First-principles data

compound  space group  case  functional  remark  result
Pb3ZrTiRuO9  Amm2  -  DFT (PBEsol)  -  volume per atom 12.9 Å³ per atom
Au7Al3  C2/m  -  PET-MAD-S 1.6 (machine-learned potential)  -  heat of formation -0.25 eV per atom
hexagonal Co2Ge  P63/mmc  -  PET-OMat-S (machine-learned potential)  -  heat of formation -0.09 eV per atom
Fe3B  I-42m  -  DFT (PBEsol)  -  min. optical phonon freq. at Γ (imag. as negative) 62.28 cm-1
ordered Cu2CaSi0.5Ge0.5S4  Amm2  -  DFT (PBEsol)  -  volume per atom 19.6 Å³ per atom
MoCr3Al2C2  P3m1  +1% (10-10) biaxial strain, out-of-plane dimension fixed  r2SCAN+SOC  -  electronic density of states near the Fermi level (within about 0.2 eV) 0.708 states/eV per atom
CoNi2O4  Fd-3m  keeping the CoFe2O4 lattice  DFT (r2SCAN)  -  average nearest-neighbor distance ⟨dNN⟩ 2.003 Å; avg. NN distance at the Ni site (6 neighbors) 2.018 Å
Rb2TiH5  P4/mmm  -  SevenNet-l3i5 (machine-learned potential)  -  volume per atom 20.6 Å³ per atom
TiNb4C4  I4/m  [110] axis strained uniaxially by +2%  HSE03  -  electronic density of states near the Fermi level (within about 0.2 eV) 0.407 states/eV per atom
RuPtNi4Si6  Pmm2  -  SevenNet-l3i5 (machine-learned potential)  doubtful: it relaxed to a cell whose proportions differ from the given one's by over 8%  K0 197 GPa
TiTaCo6  Fm-3m  -  DFT (LDA)  -  heat of formation -0.35 eV per atom
La4Bi3Te  P2/c  -0.5% biaxial strain in the (100) plane  DFT (r2SCAN)  -  electronic density of states near the Fermi level (within about 0.4 eV) 0.350 states/eV per atom; energy relative to the unstrained structure 0.447 meV/atom; mean in-plane normal stress in the tension-positive convention -0.395 GPa